compound & space group & system & method & result \\
\hline
hexagonal Zn$_2$Sn$_3$O$_8$ & P6$_3$mc & -2% biaxial strain parallel to (0001) & rigid-ion Morse (force field) & energy relative to the unstrained structure 10.25 meV atom⁻¹; mean in-plane stress (negative in compression) -6.944 GPa \\
trigonal InGaAlN$_3$ & P3m1 & -0.75% biaxial strain parallel to (0001) & GGA-PBEsol & strain perpendicular to the (0001) plane 0.418 % \\
rhombohedral HgPbSTe & R3m & - & LDA & average volume per atom 28.5 Å³/atom \\
monoclinic ordered Cd$_{0.75}$Zn$_{0.25}$Se & P2$_1$ & - & GGA-PBE & m$_h$* (harmonic average over directions) 0.215 m0 \\